First-principles data

When TiCuNS (No. 166) (at 4 GPa) is calculated with PET-OMat-S (machine-learned potential), the volume per atom is 12.6 Å^3/atom. When AuSnSb (P213) (+3% biaxial strain in the (001) plane) is calculated with PET-MAD-S 1.6 (machine-learned potential), the volume per atom is 25.5 Å^3/atom. We ran GFN1-xTB (tight binding) on 1T-NbS$_2$ (at 1 GPa) and found that its volume per atom is 15.1 Å^3/atom. When Fe$_3$Cr (No. 223) is calculated with r2SCAN (remark: doubtful), the volume per atom is 12.2 Å^3/atom.